DFT (r2SCAN) predicts that Zn substituting for Fe in hcp Fe in P63/mmc (1 in 36) has a DOS near EF (about ±0.4 eV) of 0.977 states/eV per atom, a spin polarisation in the vicinity of the Fermi level of -71.09 %, a total magnetic moment per cell of 90.26 μ_B and a highest spin moment of any atom of 2.625 μ_B. DFT (r2SCAN) gives a Co substitutional on Ir (CoIr) in monoclinic LaIrO4 (lanthanum iridium oxide) in P2_1/c (site fraction 1/4) (remark: doubtful: the cells may be in different spin or electronic states, so their differences needn't come from the stated change) a DOS near EF (about ±0.4 eV) of 0.271 states/eV per atom. hybrid DFT (HSE06) gives neutral Ta on the Zn site (TaZn) in tetragonal Ta-Pd-Zn compound TaPd9Zn2 in P4/mmm (48-atom supercell) a DOS near EF (about ±0.4 eV) of 0.387 states/eV per atom. DFT (r2SCAN) gives a Pb substitutional on Au (PbAu) in L12 AuCu3 in Pm-3m (site fraction 1/8) a DOS near EF (about ±0.4 eV) of 0.278 states/eV per atom. r2SCAN+SOC gives trigonal Rh3Ge2 (rhodium germanide) in P-3m1 (remark: doubtful) a DOS near EF (about ±0.4 eV) of 0.301 states/eV per atom. DFT (PBEsol) gives rhombohedral Zr3Ti4N7 (zirconium titanium nitride) in R-3m a DOS near EF (about ±0.4 eV) of 0.371 states/eV per atom. hybrid DFT (HSE06) gives cubic Zr-V-Mo compound ZrV4Mo in F-43m a DOS near EF (about ±0.4 eV) of 1.013 states/eV per atom. DFT (r2SCAN) predicts that a Sc substitutional on Zr (ScZr) in tetragonal ZrMnFeP2 (zirconium manganese iron phosphide) in I-4m2 (site fraction 1/5) has a DOS near EF (about ±0.4 eV) of 0.534 states/eV per atom. BEEF-vdW gives ScNi9In2 in C2/m a DOS near EF (about ±0.4 eV) of 1.103 states/eV per atom, a spin polarisation in the vicinity of the Fermi level of -21.49 % and a highest spin moment of any atom of 0.286 μ_B. vdW-DF3-opt1 gives a Bi substitutional on Zr (BiZr) (8-fold site) in Mn5Si3-type Zr5Si3 in P6_3/mcm (10% Bi substitution) a DOS near EF (about ±0.4 eV) of 0.674 states/eV per atom. DFT (PBEsol) predicts that monoclinic HfRuGe (hafnium ruthenium germanide) in Cc has a DOS near EF (about ±0.4 eV) of 0.378 states/eV per atom. WC gives a neutral Al-on-Rh antisite in TaRh2Al in I4/mmm (32-atom cell) a DOS near EF (about ±0.4 eV) of 0.550 states/eV per atom. r2SCAN+rVV10 gives orthorhombic TiMo3Se8 (titanium molybdenum selenide) in Pmm2 a DOS near EF (about ±0.4 eV) of 0.323 states/eV per atom. DFT (PBEsol) predicts that Se substituting for S in La6SbTe3S2 in C2/m (1 in 6) has a DOS near EF (about ±0.4 eV) of 0.546 states/eV per atom. DFT (r2SCAN) predicts that neutral Mn on the Ag site (MnAg) in tetragonal Mn-Ag-Al compound MnAgAl2 in P4/mmm (32-atom supercell) has a DOS near EF (about ±0.4 eV) of 0.387 states/eV per atom, a spin polarisation in the vicinity of the Fermi level of -21.07 %, a total magnetic moment per cell of 27.23 μ_B and a highest spin moment of any atom of 3.838 μ_B. DFT-LDA gives Co6SiGe2 in P-62m a DOS near EF (about ±0.4 eV) of 1.346 states/eV per atom, a spin polarisation in the vicinity of the Fermi level of -48.57 % and a highest spin moment of any atom of 0.864 μ_B. r2SCAN+rVV10+SOC gives orthorhombic Pt3ZnPbSb (platinum zinc lead antimonide) in Amm2 a DOS near EF (about ±0.4 eV) of 0.342 states/eV per atom. vdW-DF-C09 predicts that a Cd substitutional on Zn (CdZn) in tetragonal Ti-Pd-Zn compound TiPd2Zn in I4/mmm (20% Cd substitution) (remark: doubtful: the average over energy may be far from the value at the Fermi level itself, and can even change the other way) has a DOS near EF (about ±0.4 eV) of 0.743 states/eV per atom. DFT (r2SCAN) gives neutral Ni on the Fe site (NiFe) in tetragonal Fe-Co-Pd-Ni compound FeCo2PdNi4 in P-4m2 (32-atom supercell) a DOS near EF (about ±0.4 eV) of 0.858 states/eV per atom, a spin polarisation in the vicinity of the Fermi level of -67.96 %, a total magnetic moment per cell of 37.82 μ_B and a highest spin moment of any atom of 3.065 μ_B. optB88-vdW gives hexagonal Mg-Pd compound Mg3Pd in P6_3cm a DOS near EF (about ±0.4 eV) of 0.427 states/eV per atom. r2SCAN+rVV10+SOC predicts that a neutral Te vacancy (site 8 of 8) in Ti2Pd3Te8Se2 in P3m1 (45-atom cell) has a DOS near EF (about ±0.4 eV) of 0.561 states/eV per atom. r2SCAN+SOC gives monoclinic Nb13PtB14 (niobium platinum boride) in C2 a DOS near EF (about ±0.4 eV) of 0.296 states/eV per atom. hybrid DFT (HSE06) gives neutral Ti on the Sn site (TiSn) in hexagonal Ti4SnC2Se in P-6m2 (32-atom supercell) a DOS near EF (about ±0.4 eV) of 0.379 states/eV per atom. DFT (PBEsol) predicts that a neutral Ag vacancy defect (VAg) (next to 9 Ag and 3 Cu) in rhombohedral Ag-Cu-Al compound Ag2Cu2Al3 in R3m (28-atom supercell) has a DOS near EF (about ±0.4 eV) of 0.297 states/eV per atom.